{"compound": "Nb2TiVO8", "space_group": "Imm2", "system": "F substituting for O (site 1 of 4), 1 in 24", "method": "GGA-PBEsol", "substitution energy [eV]": -0.07}
{"compound": "tetragonal ordered Sr0.5Ca0.5RhGe", "space_group": "No. 99", "system": "Sc_Ca center, on 1 of 4 sublattice sites", "method": "MS0", "remark": "doubtful: it includes the strain energy of another functional's geometry", "substitution energy [eV]": -0.30}
{"compound": "rhombohedral ordered Sn0.25Ge0.75Se0.75Te0.25", "space_group": "No. 160", "system": "Cu_Sn center, on 1 of 4 sublattice sites", "method": "optB88-vdW", "remark": "doubtful: it includes the strain energy of another functional's geometry", "substitution energy [eV]": 0.90}
{"compound": "zinc-blende Si0.5Ge0.5", "space_group": "No. 216", "system": "S_Ge center, on 1 of 27 sublattice sites", "method": "DFT-LDA", "remark": "doubtful: it includes the strain energy of another functional's geometry", "substitution energy [eV]": 0.83}
{"compound": "hexagonal CaZnSi", "space_group": "No. 194", "system": "Ni_Zn center, on 1 of 8 sublattice sites", "method": "BEEF-vdW", "remark": "doubtful", "substitution energy [eV]": 0.03}
{"compound": "Cu3SbSe4", "space_group": "I-42m", "system": "Mg substituting for Sb, 1 in 4", "method": "r²SCAN+D3(BJ)", "substitution energy [eV]": -1.86}
{"compound": "MgGeO3 ilmenite", "system": "Mo_Mg center, on 1 of 8 sublattice sites", "method": "r²SCAN+rVV10", "substitution energy [eV]": 6.23}
{"compound": "Pd6AuAg", "space_group": "P4/mmm", "system": "Pt substituting for Pd (next to 4 Ag and 8 Pd), 1 in 24", "method": "r2SCAN meta-GGA", "substitution energy [eV]": 0.02}